Calculated properties

β-Si3N4(0001) with 6.0 OH and 6.0 NH per nm², tricarbonyl(1,3-cyclohexadiene)ruthenium adsorbed, 1.50 nm² cell; r²SCAN+rVV10 (remark: the slab has a lower form); closest approach of the molecule's H to any surface O atom: 2.50 Å; net charge of the adsorbed molecule by Bader charge analysis: 0.00 e
clean Cu(111), H2 adsorbed on a full inhibitor layer of HCOOH (bound by HCOOH → CHO2* + ½ H2; 6.7 per nm²), 1.48 nm² of surface per supercell; r²SCAN+rVV10; closest approach of the molecule's H to any surface O atom: 2.53 Å; net charge of the adsorbed molecule by Bader charge analysis: 0.00 e
methylated a-SiO2 representing SiOCH, with surface densities of 2.8 nm⁻² for Si-CH3 and 1.4 nm⁻² for OH, tricarbonyl(2,3-dimethylbutadiene)ruthenium adsorbed on a full inhibitor layer of bis(dimethylamino)dimethylsilane (bound by SiMe2(NMe2)2 + H* → SiC4H12N* + C2H7N; 0.7 per nm²), 1.45 nm² of surface per supercell; r²SCAN+rVV10 (remark: one patch of a glass that a learned potential made; the slab may have a lower form); closest approach of the molecule's H to any surface O atom: 2.44 Å; elevation of the precursor's Ru above the highest non-hydrogen atom of the undisturbed layer: 0.5 Å; net charge of the adsorbed molecule by Bader charge analysis: 0.00 e
a-WO3 with 4.1 OH/nm² (W native oxide model), bis(ethylcyclopentadienyl)ruthenium adsorbed on a full inhibitor layer of acetic acid (bound by AcOH + OH* → C2H3O2* + H2O; 3.4 per nm²), less one molecule per cell,, 1.46 nm² of surface per supercell; r²SCAN+rVV10 (remark: its electronic state is in doubt; one patch of a glass that a learned potential made); closest approach of the molecule's H to any surface O atom: 2.30 Å; elevation of the precursor's Ru above the highest non-hydrogen atom of the undisturbed layer: 0.9 Å; net charge of the adsorbed molecule by Bader charge analysis: 0.22 e
amorphous Ta2O5 film surface with an areal OH density of 4.7/nm², H2 adsorbed on a full inhibitor layer of acetylacetone (enol) (bound by Hacac + OH* → C5H7O2* + H2O; 3.1 per nm²), 1.27 nm² of surface per supercell; r²SCAN+rVV10 (remark: one patch of a glass that a learned potential made; the slab has a lower form); closest approach of the molecule's H to any surface O atom: 2.76 Å; net charge of the adsorbed molecule by Bader charge analysis: 0.00 e
amorphous Al2O3 film surface with an areal OH density of 7.2/nm², tricarbonyl(cycloheptatriene)molybdenum adsorbed on a full inhibitor layer of bis(dimethylamino)dimethylsilane (bound by SiMe2(NMe2)2 + H* → SiC4H12N* + C2H7N; 1.8 per nm²), 1.11 nm² of surface per supercell; r²SCAN+rVV10 (remark: one patch of a glass that a learned potential made; the slab has a lower form); closest approach of the molecule's H to any surface O atom: 2.31 Å; elevation of the precursor's Mo above the highest non-hydrogen atom of the undisturbed layer: 2.5 Å; net charge of the adsorbed molecule by Bader charge analysis: -0.02 e
amorphous HfO2 substrate with 6.7 OH sites per square nanometer bearing the surface-bound MoOCl3 and Cl fragments of a dissociated MoOCl4 molecule, H2 adsorbed, 1.19 nm² of surface per supercell; r²SCAN+rVV10 (remark: one patch of a glass that a learned potential made; the precursor's own reaction is doubtful; the reference surface relaxed to a lower form); closest approach of the molecule's H to any surface O atom: 2.88 Å; net charge of the adsorbed molecule by Bader charge analysis: 0.00 e
Cu2O(100) slab with 5.6 bridge-bonded OH per nm² (native Cu oxide model), tricarbonyl(trimethylenemethane)ruthenium adsorbed on a full inhibitor layer of ethanol (bound by EtOH + OH* → C2H5O* + H2O; 5.6 per nm²), less one molecule per cell,, 1.43 nm² of surface per supercell; r²SCAN+rVV10; closest approach of the molecule's H to any surface O atom: 2.44 Å; elevation of the precursor's Ru above the highest non-hydrogen atom of the undisturbed layer: 2.8 Å; net charge of the adsorbed molecule by Bader charge analysis: -0.01 e